Computed values

We ran HSE06-D3(BJ)//r²SCAN+rVV10 with a CCSD(T) cluster correction on the etch step (*Si)2(*SiH)SiH + HCl(g) → (*Si)(*SiH)SiHCl + *SiH (HCl breaking the Si-Si back bond; biaxially strained by +2%) on Si(100)-(2×1):H with one H per dimer atom (in-plane cell area of 1.23 nm²) (remark: r2SCAN+rVV10 missed its lab check on barriers) and found that its ΔE‡ relative to the adsorbed reactants is 1.51 eV, its transition-state energy minus the sum of the isolated reactant energies is 1.32 eV, its reverse barrier height is 1.59 eV and its largest energy rise from any state to a later one on the reaction profile (overall barrier) is 1.51 eV.
When the reaction HCOOH → O2CH* + H* (by O-H scission, opening one of the surface's Si-O bonds) on methylated amorphous SiO2 with 2.8 × 10¹⁴ Si-CH3/cm² and 1.4 × 10¹⁴ OH/cm² (SiOCH model) (supercell area of 1.45 nm²) is calculated with rev-vdW-DF2//r²SCAN+rVV10 (remark: r2SCAN+rVV10 missed its lab check on barriers; one patch of a glass that a learned potential made; the slab may have a lower form), the transition-state energy relative to the adsorbed state is 1.62 eV and the transition-state level, with the zero of energy at the separated reactants is 0.89 eV.